| formula | space group | theory | mean plasma frequency [eV] |
|---|---|---|---|
| orthorhombic ThPd2 | Cmcm | r2SCAN, from the Fermi surface | 4.19 |